DFT results

[band alignment (HSE06, as a correction to r2SCAN+rVV10)] F5Li2NbO (Cm), (010) surface, atoms: as cut, against: InP: HSE06 conduction band offset relative to InP = 1.72 eV, hole barrier height Φh from InP (HSE06) = 2.95 eV, HSE06 min(CBO, VBO) vs. InP = 1.72 eV
[HSE06 hybrid DFT] BaO (F-43m): calculated Eg = 3.58 eV [observed: BaO (rocksalt, Fm-3m): band gap 4.0 eV]
[r2SCAN meta-GGA] Nb5O17Sr5 (Immm): crystallographic density Dx = 5.22 g/cm3, formation energy with respect to competing phases = -1 meV per atom, cohesive energy = 6.50 eV/atom, total DOS at the Fermi energy = 0.09 per eV per atom
[r2SCAN meta-GGA] S3Y4 (Cmmm), face: (2 0 1): minimum surface energy among terminations of the (201) plane = 0.74 J/m^2, WF of the (201) termination with the lowest surface energy = 2.56 eV
[r2SCAN meta-GGA] monoclinic Cr3Te4: shear modulus μ = 29 GPa, E = 73 GPa
[r2SCAN+rVV10] Cd3In2Se6 (R3): volume = 28.8 Å³/atom
[r2SCAN+U] Al4O9V2 (P-3c1): maximum local magnetic moment = 1.53 Bohr magnetons, magnetic polarization J = 0.00 T, energy change from FM to the most stable non-FM ordering = -2 meV per magnetic atom
[r2SCAN+rVV10] Br6Na2Re (R-3), (10-14) surface: surface energy = 0.20 J/m^2
[r2SCAN meta-GGA] O2RbSm (R-3m): shear modulus μ = 47 GPa, E = 118 GPa
[RPBE] La2Pd4Zn5 (Fmmm), (010) surface: E_vac − EF = 2.84 eV
[r2SCAN meta-GGA] α-Ga4GeO8: energy separation to the next conduction band at the CBM = 2.89 eV, minimum VB1–VB2 splitting over states near the VBM = 0.22 eV, mh* along the lightest direction = 3.39 m_0, hole effective mass in the heaviest direction = 22.85 m_0, depth of the highest opposite-spin valence state below the valence band maximum = 0.00 eV, energy separation between the highest and second-highest valence bands at the VBM k-point = 0.62 eV
[r2SCAN meta-GGA] ordered Cd0.8Zn0.2O (R3m): shear modulus μ = 17 GPa, E = 49 GPa